Calculated properties

Crystal	Symmetry	Theory	Result
YSbOSe2	P4/nmm	r2SCAN+rVV10	mean atoms-in-molecules (AIM) basin volume for Y 13.9 Å³; mean atoms-in-molecules (AIM) basin volume for Sb 22.5 Å³; mean atoms-in-molecules (AIM) basin volume for O 12.8 Å³; mean atoms-in-molecules (AIM) basin volume for Se 31.2 Å³
potassium magnesium fluoride (K₄MgF₅)	I4/m	DFT-r2SCAN	heat of formation -2.9 eV per atom
sodium strontium manganese bromide (Na₂SrMnBr₆)	R3	r2SCAN+U+rVV10	hole effective density of states (Nv) at 300 K 6.6e+20 cm⁻³; energy separation to the next valence band of the same spin 0.00 eV; magnitude of the VBM offset between spin channels 0.37 eV
potassium manganese tin chloride (KMnSn₂Cl₈)	P1̄	r2SCAN+U+rVV10	heat of formation -1.4 eV per atom
Gd-Mg-Hg-Ga compound Gd₃Mg₃HgGa₂	P6̄2m	DFT-r2SCAN	heat of formation -0.5 eV per atom
Ca-Cu-Zn compound Ca₂CuZn₆	P3̄m1	DFT-r2SCAN	heat of formation -0.2 eV per atom
La-Sn compound La₅Sn	C2/m	DFT-r2SCAN	La 5d partial density of states at the Fermi level per eV per La atom 1.16; La 4f partial density of states at the Fermi level per eV per La atom 0.13; Sn 5s partial density of states at the Fermi level per eV per Sn atom 0.028; Sn 5p partial density of states at the Fermi level per eV per Sn atom 0.33
Mg-Pt-Cu compound MgPt₂Cu	Cmmm	DFT-r2SCAN	Pt 5d partial density of states at the Fermi level per eV per Pt atom 0.30; Cu 3d partial density of states at the Fermi level per eV per Cu atom 0.25
Gd-Ga compound GdGa	Cmcm	DFT-r2SCAN	Ga quadrupolar coupling constant C_Q (absolute value) 4.32 MHz; highest Ga NQR frequency 2.21 MHz
Sr-Ca-La compound Sr₈Ca₂La	C2/m	DFT-r2SCAN	shortest Sr–Ca distance 4.12 Å; nearest-neighbour spacing d(Sr–Sr) 4.12 Å; shortest Sr–La distance 4.14 Å
lead europium zirconium oxide (PbEuZr₂O₆)	Imm2	DFT-r2SCAN	electron effective mass along [100] 0.44 mₑ; electron effective mass along [001] 0.60 mₑ; electron effective mass along b 1.9 mₑ
Cs₂H₂F₃Cl	Fmm2	DFT-HSE06	theoretical bandgap 7.1 eV
copper tantalum fluoride (Cu₂TaF₈)	P3̄m1	r2SCAN+U	spin polarisation of the current -100 %
La-Mg-Pd compound La₃MgPd₈	R3m	DFT-r2SCAN	Im ε_inter at ħω = 3 eV 15; Im ε_inter at ħω = 5 eV 8.5
YAgOS	Pcca	DFT-HSE06	theoretical bandgap 3.2 eV
Ti-Ru-Sn compound Ti₃Ru₂Sn₃	P6̄2m	DFT-r2SCAN	DOS at E_F 0.36 per eV per atom
Ba5Ag	C2/m	DFT-r2SCAN	shortest Ba–Ag distance 3.39 Å; nearest-neighbour spacing d(Ba–Ba) 4.05 Å
mercury chromium titanium sulfide (Hg₂Cr₂TiS₆)	C2/m	r2SCAN+rVV10	shortest Cr–S distance 2.37 Å; shortest Ti–S distance 2.43 Å; shortest Hg–S distance 2.60 Å
thallium cadmium plutonium chloride (TlCdPuCl₆)	P3̄1c	r2SCAN+rVV10	plutonium site moment 4.71 μB
Cu₂VO₇As	Cm	DFT-r2SCAN	elastic stiffness constant C11 36.9 GPa; elastic stiffness constant C12 36.1 GPa; elastic stiffness constant C13 55.9 GPa; elastic stiffness constant C22 200 GPa; elastic stiffness constant C23 103 GPa; elastic stiffness constant C33 179 GPa
TiAmMnCaO₆	Pc	r2SCAN+U	convex hull distance ΔE_hull 32 meV per atom; ρ_calc 6.95 g cm⁻³; energy of formation including the spin-orbit interaction -3.072 eV per atom
zinc cobaltite (ZnCo₂O₄)	Fd3̄m	r2SCAN+U	oxygen electric field gradient (EFG) asymmetry parameter 0.00; O quadrupolar coupling constant C_Q (absolute value) 0.114 MHz; highest O NQR frequency 0.034 MHz
Y-Mg-Au compound YMg₄Au	P6̄2m	DFT-r2SCAN	hyperbolic spectral bandwidth Δ(ħω) 0.00 eV; ⟨ε_2^inter⟩ (800–2500 nm) 47
Rb4KNp3O12	Im-3m	DFT-HSE06	theoretical direct gap E_g^dir 2.88 eV
PdFeOTe	P4/nmm	DFT-r2SCAN	Fe spin moment magnitude (with SOC) 3.53 μB
Ba-Y-Mg compound BaY₂Mg₃	P4/mmm	DFT-r2SCAN	elastic stiffness constant C11 39.0 GPa; elastic stiffness constant C12 22.8 GPa; elastic stiffness constant C13 26.1 GPa; elastic stiffness constant C33 44.1 GPa; elastic stiffness constant C44 26.5 GPa; elastic stiffness constant C66 34.6 GPa
K4CeAc3O8	R-3m	r2SCAN+U	theoretical band gap including spin-orbit coupling 1.29 eV
potassium sodium lead sulfide (KNaPbS₂)	C2/m	r2SCAN+rVV10 shifted to the HSE06 gap	theoretical onset–gap separation (E_onset − E_gap) 0.21 eV; direct absorption edge (α = 10 μm⁻¹) 3.20 eV; α_dir(589 nm) 0.00 per μm; ideal solar cell efficiency η (thickness L = 0.5 μm, direct absorption) 9.7 %
C₃H₁₀CdCl₃N	Pnma	r2SCAN+rVV10	G-modulus 8.0 GPa; Young's modulus (Y) 20.5 GPa; lateral contraction ratio ν 0.28; ρ_calc 2.24 g cm⁻³; bulk modulus B 15.5 GPa; universal anisotropy 0.39
Ti₄GeC₂S	P6̄m2	DFT-r2SCAN	Im ε_inter at ħω = 0.5 eV 41; Im ε_inter at ħω = 0.75 eV 39; Im ε_inter at ħω = 1 eV 33; Im ε_inter at ħω = 1.25 eV 30; Im ε_inter at ħω = 1.5 eV 27; Im ε_inter at ħω = 2 eV 18
strontium silver bismuth selenide (SrAgBiSe₃)	P2₁/m	r2SCAN+rVV10	hole eff. mass (b direction) 0.41 mₑ; hole effective mass along a 4.9 mₑ
rubidium thallium rhodium bromide (Rb₂TlRhBr₆)	Fm3̄m	r2SCAN+rVV10	convex hull distance ΔE_hull 41 meV per atom; cohesion energy 3.06 eV per atom; ρ_calc 4.81 g cm⁻³; energy of formation including the spin-orbit interaction -1.174 eV per atom